When a surface Hf atom (bonded to 6 O, and to Cl of the adsorbate; 1.4 Å below the adsorbate-free surface's top heavy atom; one of 4 alike) beside reacted WCl6 (split into Cl5W (on Hf and O) and Cl (on Hf)) on bare (-111) surface of monoclinic HfO<sub>2</sub> (coverage 0.76 per nm²) is calculated with PBEsol ΔSCF on r²SCAN+rVV10 geometries (remark: its lab check passed, but had no case like this; its calibration, in a metal, may not carry over; other products may be lower; less sure for a transition metal in a compound), the Hf 4f7/2 core-level binding energy (CLBE, from the surface's pre-adsorption vacuum level, aligned to one measured peak) is 21.18 eV.
We ran transition-state theory on RPBE//r²SCAN+rVV10 on the etch step CF4(g) → CF3 (on 1 O and 1 Zr) + F (on 2 Zr) (CF4 breaking its C-F bond) on bare (001) surface of monoclinic ZrO<sub>2</sub> (1.07 nm² cell) (remark: not checked against measurements; the surface is metastable, as it has a lower form) and found that its log10 of the rate of passage through the TS in s⁻¹ per free site from the gas-phase reactant at 1 Torr and 25 °C is -34.4, its log10 of the rate of passage through the TS in s⁻¹ per free site from the gas-phase reactant at 1 Torr and 250 °C is -18.8 and its log10 of the rate of passage through the TS in s⁻¹ per free site from the gas-phase reactant at 1 Torr and 600 °C is -10.2.
We ran harmonic transition-state theory on RPBE//rev-vdW-DF2 on CH<sub>3</sub>CH(CH<sub>3</sub>)NCCH<sub>2</sub>* → CH<sub>3</sub>C(CH<sub>3</sub>)NCCH<sub>2</sub>* + H* on Al/Cu-terminated η2-CuAl(001) (axes b < c < a) and found that its log10 of the forward rate coefficient in s⁻¹ at 200 °C is 3.9, its log10 of the forward rate coefficient in s⁻¹ at 300 °C is 5.6, its log10 of the forward rate coefficient in s⁻¹ at 400 °C is 6.8, its log10 of the reverse rate coefficient in s⁻¹ per surface site at 300 °C, for unit coverages of the reacting species is 9.2 and its log10 of the reactive uptake coefficient per gas-surface collision at T = 300 °C is -1.1.
When an α-PbO<sub>2</sub>-type TiO<sub>2</sub> supercell of 16 formula units with 1 Ti replaced by Be and another 1 by W (lowest arrangement found, stress-free) is calculated with HSE06 on r²SCAN+rVV10 geometries (remark: the same calculation in r2SCAN+rVV10 missed its lab check; the rutile cell is partly reconstructed; the rutile cell can't hold a distortion that may lower it; the α-PbO2-type cell is partly reconstructed; these methods wrongly put other TiO2 phases below rutile; the α-PbO2-type cell's phonons weren't tested), the E<sub>rel</sub> (rutile reference) is 13.9 meV per formula unit.
We ran RPBE//r²SCAN+rVV10 on the etch step (*O)2SiF2 + HF(g) + NH3(g) → (*O)SiF3 + *OH + NH3(g) (HF breaking the Si-O back bond, with NH3 as the proton's relay) on α-quartz SiO<sub>2</sub>(0001) with a surface F density of 9.7 nm⁻² (1.44 nm² cell) (remark: not checked against measurements; a better way to the gas may need less) and found that its desorption energy E<sub>des</sub> of the volatile product is 0.27 eV.
We ran r²SCAN+rVV10 on Hf<sub>0.5</sub>Zr<sub>0.5</sub>O<sub>2</sub>:(Y,F) in the polar Pca2₁ phase, 12.5% cation-site Y and 6.25% anion-site F (stress-free, one quasi-random Hf14Zr14Y4O60F4 cell) (remark: not checked against measurements) and found that its tr(ε<sub>∞</sub>)/3 is 4.65.
We ran optB86b-vdW on the bilayer with PtSe<sub>2</sub> below and PtSSe above, AbC BaC stacking, PtSSe layered S-Pt-Se from the bottom (sites lettered from the bottom, anions in capitals, strained to a common lattice) (remark: not checked against measurements) and found that its energy of the valence band top measured from the vacuum level above is -4.981 eV and its CBM vs. vacuum (top surface) is -4.429 eV.
We ran HSE on interstitial H near the interfaces of the Si(001)/SiO<sub>2</sub>/HfO<sub>2</sub> stack (1.4 Å into the amorphous SiO2 from interface 1, the upper (001) face of Si against SiO2, bonded to 2 Si at charge +1, bonded to 1 Si at charge -1) (remark: one site in one model; its rebonding leaves an atom further out short of a bond; its depth differs with its charge; this method missed its lab check) and found that its effective correlation energy U (negative for negative-U behavior), charge state 0 is 0.25 eV.
We ran transition-state theory on PBEsol on an isolated Ir adatom at the B-type step (triangular microfacet) on Pt(111) (remark: the same calculation in r2SCAN+rVV10 missed its lab check on barriers; functionals disagree on its spin) and found that its hop frequency per pathway on the terrace at 25 °C is 5.3e+07 s⁻¹, its hop frequency per pathway on the terrace at 100 °C is 4.5e+08 s⁻¹, its hop frequency per pathway on the terrace at 250 °C is 5.3e+09 s⁻¹ and its hop frequency per pathway on the terrace at 400 °C is 2.1e+10 s⁻¹.
We ran HSE06 + transition-state theory with r²SCAN prefactors on interstitial H in amorphous In-W oxide (In:W = 14:1) (mean over sites) (remark: a learned potential made the glass; not checked against measurements) and found that its log10(k/s⁻¹) for the lowest-barrier proton transfer between O atoms at 100 °C, q = +1 is 5.8, its log10(k/s⁻¹) for the lowest-barrier proton transfer between O atoms at 250 °C, q = +1 is 7.8 and its log10(k/s⁻¹) for the lowest-barrier proton transfer between O atoms at 400 °C, q = +1 is 9.0.
We ran HSE06+D3(BJ) on a Se vacancy with one F atom added, near the a-Al<sub>2</sub>O<sub>3</sub>/ML-WSe<sub>2</sub> interface (1.6 Å into the monolayer WSe2 from interface 1) (remark: one site in one model) and found that its total spin magnetization in charge state -3 is 0.00 Bohr magnetons, its nearest-neighbour distance of the F atom (F–Al), q = -3 is 1.644 Å and its Q(F) from IAO analysis, charge state -3 is -0.60 e.
When substitutional H on the N site in β-Si<sub>3</sub>N<sub>4</sub> (space group P6<sub>3</sub>/m, No. 176) (2c (on the threefold axis) N site, charge -2, H relaxed off the site, like an interstitial beside a vacancy, no free-carrier scattering, 1e20 defects/cm³, averaged over directions) is calculated with r²SCAN + T-matrix and Boltzmann transport (remark: this method missed its lab check on dopants that give free carriers; the defect's scattering is probably a little low; this method makes the pure crystal's conductivity far too high; a defect's relative effect may be much too large), the drop in κ<sub>lat</sub> at room temperature is 52 %.